NbSnPtS6 (space group P3m1) (at 2 GPa) was studied in LAK, where its density of states within about 0.2 eV of the Fermi energy equals 0.257 states/eV per atom.

Within PBEsol, ZrRuSi (space group Imm2) is found to have a calculated band gap E$_g$ of 0.0 eV. In the lab, ZrRuSi (Fe2P type, P-62m) shows a band gap of 0 eV (a metal, no gap).

C$_{16}$H$_{15}$ (space group P$\bar{1}$) was studied in HSE06+D3(BJ) (remark: doubtful: the cell isn't fully relaxed), where its electron effective mass m* equals 1.89 m0.

VAg$_2$NaS$_3$Se (space group Cm) was studied in r²SCAN, where its G$_{VRH}$ equals 4.41 GPa, its modulus of elasticity (Hill average) equals 12.01 GPa, its Hill-averaged Poisson ratio equals 0.361, its longitudinal sound speed in the polycrystalline material equals 2.562 km s⁻¹ and its S-wave velocity of the polycrystalline material equals 1.193 km s⁻¹.